Calculated properties

zinc-blende gallium antimonide, substitutional Hf on the Ga site, q = +1, without phonon-carrier scattering | PBEsol (partly with r²SCAN force constants) + T-matrix and Boltzmann transport (remark: the same calculation in r2SCAN missed its lab check on dopants that give free carriers; the defect's scattering is probably a little low; the host's gap nearly or wholly closes in this functional) | lattice thermal conductivity κ_L (300 K, 1e17 defects/cm³) 29.7 W m⁻¹ K⁻¹ | κ_L at 300 K with 1 × 10¹⁸ defects/cm³ 27.8 W m⁻¹ K⁻¹ | phononic thermal conductivity at 300 K with 1 × 10¹⁹ defects per cubic centimetre 20.9 W m⁻¹ K⁻¹ | phonon thermal conductivity at 300 K and a defect density of 1 × 10²⁰ cm⁻³ 11.5 W m⁻¹ K⁻¹ | κ_L at 300 K with 1 × 10²¹ defects/cm³ 4.52 W m⁻¹ K⁻¹